DFT results

1. Sn3N4 (I-43d): PBE (remark: doubtful: it includes the strain energy of another functional's geometry) energy relative to the P31c structure 25.45 meV/atom